Calculated properties

CH3NCCH–ScSi(010) adsorption system (scandium/silicon surface termination, Miller indices in the c < a < b setting)
functional: rev-vdW-DF2
shortest adsorbate-to-substrate C–Sc bond distance: 2.33 Å
shortest adsorbate-to-substrate C–Si bond distance: 1.92 Å
shortest adsorbate-to-substrate N–Sc bond distance: 2.30 Å
longest C–H bond in the adsorbed species: 1.11 Å
C-C bond length of the adsorbed species: 1.40 Å
longest C–N bond in the adsorbed species: 1.46 Å

substrate-free HfO2 film 6 cation layers thick, cut parallel to the (001) plane of the non-polar Pbcn crystal, indexed on a 4.9 × 5.7 × 5.2 Å cell, with 2 H2O taken up on each face per 28 Å² cell
functional: r2SCAN+rVV10
remark: not checked against measurements; sensitive to the arrangement of H; the k-mesh can miss a band edge
average ionization potential of the two surfaces: 7.07 eV
mean electron affinity of the two faces: 1.79 eV
theoretical bandgap (counting any surface states): 5.3 eV

adsorbate-free Cu (111) facet, Ge atom (bonded to 3 Cu of the surface) of reacted GeH2 (split into Ge (on Cu) and 2 × H (on Cu)), coverage 1.14 per nm²
functional: r2SCAN ΔSCF on r2SCAN+rVV10 geometries
remark: its lab check passed, but had no case like this; a 3p hole stands in for the 3d one; other products may be lower
Ge 3d5/2 binding energy (referenced to the Fermi level, calibrated to one measured line): 28.24 eV

polar orthorhombic (Pca21) HfO2 with N on 1.56% of the anion sites and F on 1.56% of the anion sites, stress-free, Hf32O62NF cell
functional: DFT-PBEsol
remark: not checked against measurements
direction-averaged optical permittivity: 5.15

bare α-Al2O3(0001), ordered monolayer of the phosphonic acid C11H23O3P (R-PO(OH)2 → RPO3H* + H*, R = undec-10-enyl, H* on a surface anion), 2.56 molecules per nm², 1 per cell
functional: rev-vdW-DF2
remark: this kind of calculation missed its lab check; such tilts were far too large; protons moved, so the layer isn't quite the equation's product; includes a rearrangement of the surface
chain tilt θ_t away from the perpendicular to the surface: 64 degrees

cleavage of the MoCl(CO)2–Cl bond in gas-phase MoCl2(CO)2
functional: PBE0-D3(BJ)//ωB97X-D3(BJ)
remark: not checked against measurements; a ground state's spin is unsure
D_0: 4.02 eV

a-Si3N4 (F: 4.3 nm⁻², NH: 4.3 nm⁻²), reaction Hf(NMe2)4 → Hf(NMe2)3* + NMe2* (opening one of the surface's Si-N bonds; Hf(NMe2)4 = tetrakis(dimethylamido)hafnium), 1.16 nm² cell
functional: rev-vdW-DF2//r2SCAN+rVV10
remark: r2SCAN+rVV10 missed its lab check on barriers; crowded by its periodic images; its edge-sharing tetrahedra may be unusually reactive; one patch of a glass that a learned potential made; the saddle may be that of another motion; the slab has a lower form
surface reaction barrier starting from the adsorbed state: 0.39 eV
ΔE_TS (vs. separated reactants): -0.79 eV

the reaction Mo(NH2)Cl3* → Mo(NH2)Cl2* + Cl* on Mo/N-terminated β-Mo2N(001)
functional: rev-vdW-DF2
remark: this method missed its lab check
activation energy from the adsorbed reactant: 0.49 eV

gas-phase reaction WOI → WO + I
functional: r2SCAN+rVV10//PBE0-D3(BJ)
remark: not checked against measurements; spin-orbit coupling is treated only roughly; a ground state's spin is unsure
heat of reaction, ΔH, at 298 K: 344.3 kJ/mol

hexagonal GaN (gallium nitride) in P63mc, I1-type BSF on (0001), under 2% tensile biaxial strain in the plane
functional: DFT-r2SCAN
remark: not checked against measurements
fault energy per unit area: 30.2 mJ/m²

gaseous InMe2(tBu)⁻, doublet, anion of: (tert-butyl)dimethylindium
functional: ωB97X-D3(BJ)
stockholder (Hirshfeld) charge on In: 0.13 e
stockholder (Hirshfeld) charge on each methyl ligand: -0.35 e
Hirshfeld (stockholder) charge of the tertiary butyl group: -0.42 e
Hirshfeld ρ_s(In): 0.71
Hirshfeld spin population on each methyl ligand: 0.08
Hirshfeld spin population on the tert-butyl ligand: 0.12

Al3Nb in I4/mmm, randomly placed interstitial O atoms, D022 structure, 3.1 per 100 lattice sites
functional: DFT-PBEsol
typical d_NN(O–O): 5.64 Å
typical distance d(O–Nb) to the closest Nb atom: 2.17 Å
typical distance d(O–Al) to the closest Al atom: 1.94 Å
typical d_NN(Nb–Nb): 3.82 Å
typical distance d(Nb–Al) to the closest Al atom: 2.70 Å
typical d_NN(Al–Al): 2.70 Å

bare MgO(100) surface, surface Mg atom (bonded to 5 O, and to N of the adsorbate; 0.1 Å above the adsorbate-free surface's top heavy atom) beside intact adsorbed SiMe3(NMe2), coverage 0.71 per nm²
functional: HSE06 ΔSCF on r2SCAN+rVV10 geometries
remark: its lab check passed, but had no case like this
Mg 2p3/2 binding energy shift relative to the substrate peak: 0.56 eV

RuO(ads) on CO-precovered Ru(0001) with a CO areal density of 3.9 × 10^14 cm⁻², 1.02 nm² cell
functional: rev-vdW-DF2
remark: this method missed its lab check on clean surfaces
E_f [reference phases: Ru(s), H2O(g), H2(g)]: 1.19 eV
shift in adsorption energy vs. the clean surface (positive if weaker): -0.03 eV

TiO2:Al,F (rutile, 1 Al_Ti + 1 F_O in 8 f.u.), lowest arrangement found, (101) film clamped to the lattice of RuO2, space group P1, the ideal rutile cell's axes
functional: DFT (LDA)
remark: the same calculation in PBEsol on the r2SCAN+rVV10 structure missed its lab check; for one orientation of the dopants
electronic dielectric constant along a: 6.55
b-axis optical permittivity: 6.37
optical-frequency dielectric constant for E ∥ c: 7.45

TaCl5 adsorbed on bare Mo(110), coverage 0.89 per nm², intact
functional: rev-vdW-DF2
remark: at best metastable, as a reacted form is lower in r2SCAN+rVV10
shortest Ta(adsorbate)-Mo(surface) bond length: 2.69 Å

reaction Ir(chd)* → Ir(cyclo[CH2CHCHCHCHCH])* + H* on Ir(211), chd: 1,3-cyclohexadiene
functional: harmonic transition-state theory on optB88-vdW//rev-vdW-DF2
remark: the same calculation in rev-vdW-DF2 missed its lab check on barriers; the barrier may be far too high, as the path may not begin at the reactant's lowest pose
log10 of the forward rate coefficient in s⁻¹ at 200 °C: 5.0
log10 of the forward rate coefficient in s⁻¹ at 300 °C: 6.5
log10 of the forward rate coefficient in s⁻¹ at 400 °C: 7.5
log10 of the reverse rate constant in s⁻¹ at 300 °C, per site at unit coverages: 1.1

SiO2 on Si(001) under 1.5% biaxial tension, model's only Si atom bonded to two Si, one H and one O in the Si in a stack
functional: PBEsol on HSE06 geometries
remark: atoms' shifts narrowly missed their lab check; one small model of the interface; the frozen core made Si's shifts 12% too large in test molecules
initial-state Si 2p binding-energy shift (relative to the mean line inside the Si): 0.20 eV

gaseous SiCl2Br, name: bromodichlorosilyl radical
functional: ωB97M-V//ωB97X-D3(BJ)
energy of the optimised cation relative to the vertically ionised molecule: -1.23 eV
E(anion, optimized) − E(anion, neutral geometry): -1.01 eV

tetragonal TiAlN2 in I41/amd, Vac_{N}-mediated Zn_{N} diffusion, an ordered alloy
functional: DFT-r2SCAN
remark: not checked against measurements
impurity–vacancy binding energy (positive if attractive): 1.08 eV

Li + Ar system (two neutral atoms in free space), lowest electronic state found, relative to the separate atoms
functional: scalar-relativistic ωB97M-V
remark: not checked against measurements
interaction potential at an internuclear distance of 3.25 Å: 0.074 eV

wurtzite AlN containing 25 at.% scandium relative to total cations, (0001) film at -3% biaxial strain, one quasi-random Al36Sc12N48 cell, single domain
functional: DFT (LDA)
remark: not checked against measurements
elastic constant C11: 358 GPa
elastic constant C12: 180 GPa
elastic constant C13: 143 GPa
elastic constant C33: 317 GPa
elastic constant C44: 81 GPa

one bromine atom incorporated on the cobalt sublattice of CoAl at 4.1 Å below the Al/Co-terminated (110) face
functional: r2SCAN+rVV10 on rescaled rev-vdW-DF2 geometries
remark: the same calculation in rev-vdW-DF2 missed its lab check on pure metals; the slab may have a lower magnetic state
substitutional defect formation energy E_f (Br source: gaseous HBr − ½ H2, Co sink: ferromagnetic solid Co): 6.27 eV

cubic TiN (titanium nitride) in Fm-3m, in shear on (111) along [-1-12], other stresses relaxed
functional: DFT-r2SCAN
remark: past the first instability in r2SCAN
ρv² of the slowest elastic wave under 17.5% shear strain: 73.6 GPa
ρv² of the slowest elastic wave under 21% shear strain: 36.2 GPa

phosphorus substituted for copper at the (112)[1-10] symmetrical tilt grain boundary in theta-CuAl2, one solute atom per 0.83 nm²
functional: RPBE
remark: not checked against measurements; the fracture surfaces are metastable
change in ideal work of separation per segregant atom, Rice-Wang thermodynamic model, segregant remaining at its as-fractured site (negative if embrittling): -0.94 eV

amorphous SiO2 with 4.1 OH/nm², reaction O-[C3H9Si]* + HfCp(NMe2)3 → O-Hf(C5H5)(NMe2)2* + [C3H9Si]NMe2 (HfCp(NMe2)3 = (cyclopentadienyl)tris(dimethylamido)hafnium) at a full inhibitor layer of (dimethylamino)trimethylsilane (bound by SiMe3(NMe2) + H* → SiC3H9* + C2H7N; 2.8 per nm²), 1.45 nm² cell
functional: ωB97M-V//r2SCAN+rVV10
remark: not checked against measurements; an unconfirmed saddle; one patch of a glass that a learned potential made; the slab has a lower form
ΔE_TS (vs. separated reactants): 1.73 eV
surface reaction barrier starting from the adsorbed state: 2.49 eV

Ga dangling bond back-bonded to three N atoms near the interface of SiO2 on the polar faces of GaN, 0.6 Å into the GaN from interface 1, the Ga face, (0001), of GaN against SiO2
functional: DFT-HSE06
remark: one site in one model; this method failed its lab check on Si and SiC
thermodynamic charge-state transition energy (+1/0) from the valence band top of GaN: 2.93 eV

amorphous indium gallium oxide with an atomic In:Ga ratio of 3:1, O atom (neighbours Ga at 1.86 Å (which has 4 O), Ga at 1.90 Å (4 O), In at 2.14 Å (6 O)), defect-free, quenched sample 1, 1 eV broadening, energy scale calibrated to ZnO's measured peak
functional: r2SCAN with a full core hole
remark: such values missed their lab check; a learned potential made the glass
O K-edge absorption threshold (taken at a cross-section of 0.25 Mb): 532.64 eV
center of gravity of the O K-edge absorption from 528 to 548 eV: 538.42 eV
position of the 1st of 3 absorption peaks at the O K edge: 535.2 eV
O K-edge XAS peak position (peak 2 of 3): 539.2 eV
position of the 3rd of 3 oxygen K-edge X-ray absorption peaks: 544.8 eV

dissociation of adsorbed CH3CHO into adsorbed CH3CO and H on the Ni/Si-terminated NiSi(111) surface
functional: r2SCAN+rVV10//rev-vdW-DF2
remark: the same calculation in rev-vdW-DF2 missed its lab check
activation energy from the adsorbed reactant: 0.71 eV
E_TS − E(gas-phase reactant): -1.57 eV

bare NiAl(110) surface, surface Al atom (bonded to 6 Ni and 3 Al, and to N of the adsorbate; 0.2 Å above the adsorbate-free surface's top heavy atom) beside intact adsorbed SiH2(NMe2)2, coverage 1.08 per nm²
functional: r2SCAN ΔSCF on r2SCAN+rVV10 geometries
remark: its lab check passed, but had no case like this
Al 2p3/2 binding energy shift relative to the substrate peak: 0.42 eV
initial-state Al 2p3/2 chemical shift referenced to the substrate signal: 0.50 eV
final-state term of ΔE_B(Al 2p3/2) relative to the substrate peak: -0.08 eV

amorphous InGaZnO4, Zn atom (bonded to 4 O; 3.10 Å from the defect) at interstitial H (charge -1; as a hydroxyl; nearest metals Zn at 2.2 Å, Zn at 2.4 Å, In at 2.8 Å, Ga at 2.9 Å and Zn at 3.1 Å)
functional: LAK on r2SCAN geometries
remark: such values missed their lab check; a learned potential made the glass; metals trap two of the electrons, and in HSE06 such forms are almost never as stable as charge +1; includes a lasting rearrangement of the glass
⁶⁷Zn C_Q: 21.1 MHz

(CH3)3CN adlayer on the Si-terminated WSi2(112) surface (tetragonal phase), 1.24 nm² cell
functional: RPBE//rev-vdW-DF2
remark: not checked against measurements
average formation energy ΔE_form per adsorbed species at 0.8 adsorbates/nm², with gaseous CH4, NH3 and H2 as references: 3.66 eV
average formation energy ΔE_form per adsorbed species at 1.6 adsorbates/nm², with gaseous CH4, NH3 and H2 as references: 3.74 eV
average formation energy ΔE_form per adsorbed species at 2.4 adsorbates/nm², with gaseous CH4, NH3 and H2 as references: 3.96 eV
average formation energy ΔE_form per adsorbed species at 3.2 adsorbates/nm², with gaseous CH4, NH3 and H2 as references: 4.10 eV
average formation energy ΔE_form per adsorbed species at 4.0 adsorbates/nm², with gaseous CH4, NH3 and H2 as references: 4.74 eV